Calculations on the (100) face of tetragonal SrGaN (P4/nmm) (13.2 Å film) with vdW-DF2 yield a computed band-gap energy of 0.00 eV. With HSE06 hybrid DFT, we obtain for the (110) face of cubic CuSn$_{2}$ (Fm$\bar{3}$m) (11.3 Å film) a work function of 4.34 eV. Calculations on monoclinic CsRbAg$_{2}$S$_{6}$ (C2) with r2SCAN meta-GGA yield a directionally averaged hole effective mass (harmonic mean) of 2.080 m_0 and an enthalpy of mixing ΔH$_{mix}$ from the C2/c end members CsAgS$_{3}$ and RbAgS$_{3}$ of 2.849 meV atom⁻¹. With DFT-LDA, we obtain for orthorhombic MgGePAs (I2$_{1}$2$_{1}$2$_{1}$) a computed band-gap energy of 1.10 eV. Calculations on the (110) surface of YbHg (Pm-3m) (15.6 Å film) with DFT (PBEsol) yield a specific surface energy of 0.89 J/m^2. Calculations on Fe substituting for Pt (site 2 of 2) in SnPt4S10 (P-1) (1 in 8) with N12 yield a computed HOMO-LUMO gap of 0.000 eV. With PET-OMAD-S (machine-learned potential), we obtain for the (110) face of triclinic HfZr$_{4}$N (P$\bar{1}$) (7.4 Å film) a specific surface energy of 1.78 J/m^2. Calculations on the (11$\bar{2}$0) face of trigonal ordered Ta$_{0.5}$Nb$_{0.5}$W$_{2}$ (P$\bar{3}$m1) (4.5 Å film) with MACE-MPA-0 (machine-learned potential) yield a specific surface energy of 2.83 J/m^2.